Task: estimate the MACE-MPA-0 (machine-learned potential) result for a sheet of NbVS2Se2 (remark: doubtful: the cell and its end members may not have kept one structure).
Answer: mixing energy relative to isostructural VSSe and NbSSe sheets 15.22 meV atom⁻¹